Task: estimate the transition-state theory on r²SCAN+rVV10 result for the reaction Ru(tmm)(CO)3 → Ru(tmm)(CO)2* + CO (Ru(tmm)(CO)3 = tricarbonyl(trimethylenemethane)ruthenium) at a full inhibitor layer of aniline (bound by aniline → C6H6N* + H*; 1.7 per nm²), less one molecule per cell, on pristine amorphous HfO2 (cell footprint 1.19 nm², gas pressure set to 10 Pa) (remark: not checked against measurements; one patch of a glass that a learned potential made; the reference layer relaxed to a lower form; with estimated vibrations).
Answer: log10 of the net rate per site in s⁻¹, ignoring competing reactions (150 °C) -5.3, log10 of the net rate per site in s⁻¹, ignoring competing reactions (250 °C) -4.4 and log10 of the net rate per site in s⁻¹, ignoring competing reactions (350 °C) -3.8

Q: What does RPBE//r²SCAN+rVV10 give for the reaction O-H* + Ru(PhEt)(Et-chd) → O-Ru(Et-chd)(PhEt·H)* (Ru(PhEt)(Et-chd) = (1-ethyl-1,4-cyclohexadiene)(ethylbenzene)ruthenium) on TiN(111) surface with a full O monolayer at bulk-continuation N sites, one in three O present as O-H (supercell area of 0.93 nm²) (remark: r2SCAN+rVV10 missed its lab check on barriers; a higher saddle may lie on the way; a structure isn't fully relaxed; crowded by its periodic images)?
A: The activation barrier (from the adsorbed state) is 1.70 eV and the transition-state energy (relative to the separated reactants) is 2.20 eV.

Q: What does transition-state theory on r²SCAN+rVV10 give for the reaction [C5H14NSi]* + HfCl4 → Cl* + [C5H14NSi]HfCl3* at a full inhibitor layer of (dimethylamino)trimethylsilane (bound by SiMe3(NMe2) → SiC5H14N* + ½ H2; 1.9 per nm²) on pristine Cu(110) (cell footprint 1.08 nm², gas pressure set to 10 Pa) (remark: not checked against measurements; from a constrained structure, not a true saddle; the product can fall back, so it assumes a further step that takes 1 s; the top may be a constrained point on the way into the layer; with estimated vibrations)?
A: The log10 of the net rate per site in s⁻¹, ignoring competing reactions (150 °C) is -1.1, the log10 of the net rate per site in s⁻¹, ignoring competing reactions (250 °C) is -2.9 and the log10 of the net rate per site in s⁻¹, ignoring competing reactions (350 °C) is -4.4.

Q: What does r²SCAN+rVV10 give for the reaction HfCp2Me2 → C12H15Hf* + H* (by C-H scission; HfCp2Me2 = bis(cyclopentadienyl)dimethylhafnium) at a full inhibitor layer of butanal (bound by butanal → C4H7O* + ½ H2; 3.8 per nm²) on pristine Ru(0001) (supercell area of 1.57 nm²) (remark: not checked against measurements; the inhibitors move aside, over an unknown barrier)?
A: The transition-state energy (relative to the separated reactants) is 1.39 eV, the activation barrier (from the adsorbed state) is 2.11 eV, the shift of the transition-state energy by the inhibitor (inhibited less uninhibited surface, each at its best site) is 2.78 eV and the reaction energy (from the separated reactants to the adsorbed products) is 0.00 eV.